Computed values

r2SCAN meta-GGA gives an O atom (neighbours Zn at 1.87 Å (which has 4 O), Zn at 1.92 Å (4 O), Zn at 1.94 Å (4 O), Zn at 2.14 Å (5 O); 2.47 Å from the defect) at interstitial H (charge -1; as H on metal; nearest metals Zn at 1.7 Å, Zn at 1.7 Å, Zn at 2.6 Å, Zn at 2.8 Å and Zn at 3.3 Å) in amorphous InGaZnO4 (remark: such values missed their lab check; a learned potential made the glass; usually not the lowest form at this charge; includes a lasting rearrangement of the glass) a quadrupole coupling C_Q of ¹⁷O of 2.89 MHz and a field-gradient asymmetry η of 0.23.
LAK on r2SCAN geometries gives an O atom (bonded to 3 In; 2.95 Å from the defect) at an O vacancy (charge +2; the missing O was bonded to 1 In, 1 Ga and 1 Zn; nearest metals Ga at 2.1 Å, Zn at 2.1 Å, In at 2.3 Å, In at 3.7 Å and In at 3.8 Å) in amorphous In-Ga-Zn oxide (In:Ga:Zn = 2:1:1) (remark: such values missed their lab check; a learned potential made the glass) a quadrupole coupling C_Q of ¹⁷O of 4.87 MHz.